Computed values

Compound & Symmetry & Case & Functional & Result \\
\hline
Co2Al & P-3m1 & (01-12) surface & r²SCAN & adsorption energy of H by r2SCAN -0.77 eV; adsorption energy of O by r2SCAN -1.11 eV; adsorption energy of H less that of O by r2SCAN 0.35 eV \\
(221)-oriented Mn$_{5}$Ga$_{3}$ surface & Cmmm, orthorhombic & - & r²SCAN & adsorption energy of H by r2SCAN -0.81 eV; adsorption energy of N by r2SCAN -1.03 eV; adsorption energy of H less that of N by r2SCAN 0.22 eV \\